PBEsol run on Si: silicon with 3 Cu added and 1 Si removed, in charge state +1, structure 12e5d7 finished: energy difference ΔE with respect to the starting configuration = -1.29 eV